Simulation summary

Crystal; Case; Theory; Remark; E(+1/0) − E_V in terms of the 4H-SiC valence band edge [eV]; E(0/-1) − E_V in terms of the 4H-SiC valence band edge [eV]
Si vacancy near the Al2O3/4H-SiC(0001) interface; 3.3 Å from interface 1 toward the 4H-SiC bulk, Si face (0001) of 4H-SiC in contact with Al2O3, C-coordinated site, CN = 4; r2SCAN; "one site in one model; a metastable level in HSE06; the defect moves or rebonds away from this site; the same calculation in HSE06 missed its lab check"; 1.71; 1.21